r2SCAN on HSE06 geometries run on rutile GeO₂, Tc substitutional on Ge (Tc_Ge), charge 0, spin 3/2, about D2h symmetry, nucleus: O with 3 Ge at 1.88 to 1.91 Å, 3.93 Å from the atom with the most spin, mean of 8 alike finished: ¹⁷O NQCC = 7.82 MHz, N↑ − N↓ in the atom's Voronoi cell = 0.003 electrons
binary-encounter-Bethe (BEB) theory on G0W0 levels//ωB97X-D3(BJ) run on gaseous BCl(NMe3), name: chloro(trimethylamine)boron (remark: not checked against measurements) finished: Maxwellian electron-impact ionization rate coefficient at T_e = 2 eV = 1.3e-15 m³/s, Maxwellian electron-impact ionization rate coefficient at T_e = 3 eV = 6.4e-15 m³/s, Maxwellian electron-impact ionization rate coefficient at T_e = 5 eV = 3e-14 m³/s, Maxwellian electron-impact ionization rate coefficient at T_e = 10 eV = 1.3e-13 m³/s
HSE06 (partly with r2SCAN force constants) + T-matrix and Boltzmann transport run on beta-Ga₂O₃, Sr substitutional on Ga (Sr_Ga), octahedral Ga position, defect charge -1, N_defect = 1 x 10^20 cm^-3, carrier scattering of phonons omitted (remark: the same calculation in r2SCAN missed its lab check on dopants that give free carriers; the longest shear waves are probably too slow) finished: average phonon-defect scattering rate at 1 THz due to the mass difference only = 0.0054 ns⁻¹
rev-vdW-DF2 run on theta-TaN(0001) terminated by Ta, ordered monolayer of the thiol C6H6S (R-SH → RS* + ½ H2, R = phenyl), 3.36 molecules/nm², 1 per cell (remark: a ring has leant over, and binds through its carbons) finished: mean molecule–substrate bond count = 8 per molecule, average adsorbate–substrate bond length d(C–Ta) = 2.35 Å, average adsorbate–substrate bond length d(S–Ta) = 2.54 Å
r2SCAN meta-GGA run on antiferrodistortive TiSrO₃, Tc substitutional on Ti (Tc_Ti), total magnetic moment 2 μB for q = +1 and 3 μB for q = 0 (remark: depends on the cell's size; may include a distortion of the host itself) finished: offset ΔQ of the potential energy curve minima for charge states +1 and 0 = 1.32 amu^½ Å, maximum atomic displacement between charge states +1 and 0 = 0.07 Å
r2SCAN molecular dynamics run on (2×1)-reconstructed Si₀.₅Ge₀.₅(100) surface with one H bonded to each dimer atom and 2.4 HCl per nm² added afterward, recoil ejection of Cl from the surface, kick along the outward normal to the Cl atom, which has 1 Cl-Si bond to the surface and is outermost, 1.22 nm² cell at 0 K, one trajectory after a recoil of 4.203 eV, the departing fragment being the kicked atoms with any ligands that hung on them, less any that have broken away finished: backward pull on the departing fragment at 10.71 fs = 1.88 eV/Å, backward pull on the departing fragment at 23.46 fs = 2.39 eV/Å, backward pull on the departing fragment at 38.86 fs = 2.55 eV/Å, backward pull on the departing fragment at 69.66 fs = 1.20 eV/Å, backward pull on the departing fragment at 131.26 fs = 0.89 eV/Å, backward pull on the departing fragment at 243.46 fs = 0.82 eV/Å
HSE06 ΔSCF on r2SCAN+rVV10 geometries run on bare a-HfO₂, O atom (in C2H3O2; bonded to C; accepting an H bond from O) of reacted acetic acid (split into C2H3O2 (on Hf) and H (on O)), surface coverage 0.84 nm⁻² (remark: not checked against measurements; one small patch, and a learned potential made the glass; other products may be lower) finished: O 1s binding energy minus that of O bonded to C in gaseous AcOH = -1.26 eV
HSE06 on r2SCAN+rVV10 geometries run on Ca-Ge co-doped wurtzite AlN with 25% Ca and 25% Ge on the cation sites, stress-free, single Al₂₄Ca₁₂Ge₁₂N₄₈ special quasirandom structure, lowest-barrier path found without constraints for polarization reversal in 48 formula units (remark: not checked against measurements) finished: ΔE_sw (switching barrier) = 41.5 meV per formula unit
r2SCAN on HSE06 geometries run on monoclinic ZrO₂ [P2₁/c], Y–Nb complex (Y_Zr–Nb_Zr), spin-1/2 center with charge +1 and roughly C1 symmetry finished: net unpaired spin on all niobium atoms combined = 0.00 electrons, net unpaired spin on all oxygen atoms combined = 1.05 electrons, net unpaired spin on all yttrium atoms combined = -0.01 electrons, net unpaired spin on all zirconium atoms combined = -0.05 electrons
DFT (PBEsol) run on TiN(111), with a full layer of O in the places of the next N, and H on one O in three, band of the Si-O stretch of O bonded to Si and three Ti (mixed with the symmetric Ti-O stretch of O bonded to Si and three Ti; one mode per cell) at the reacting site after the step O-H* + SiMe3(NMe2) → O-SiMe3* + HNMe2, 0.9 nm² cell (remark: an idealized termination; the product may have lower forms) finished: bond length averaged over the stretching bonds = 1.733 Å
r2SCAN+rVV10 run on β-Si3N4(0001) with 6.0 OH and 6.0 NH per nm², etch step (*N)2Si(OH)2 + H2O(g) → (*N)Si(OH)3 + *NH (H2O breaking the Si-N back bond; once the site has reacted with 1 H2O; the site also has a dative bond to *NH2), 1.50 nm² cell (remark: includes the relief of any strain from the step before; other bonds change too; the surface is metastable, as it has a lower form; charges from the smooth valence density) finished: total Bader charge of the gas-derived atoms in the adsorbed product state = -0.35 e
HISS + one-dimensional multiphonon theory with HSE06 coupling run on ZrHfO₄ [Pc], H–F complex (Hᵢ–F_O), O site, 1 Hf + 2 Zr neighbours at a mean 2.11 Å, net moment 1 μB at charge +1 and 0 μB at charge 0, metastable form at charge +1 (remark: one charge is never the lowest (negative U); other routes probably dominate; depends on where the coupling is taken; such values missed their lab check badly, and real capture can be far faster) finished: σ_n (direct multiphonon, 300 K, q = +1) = 1.8e-19 cm²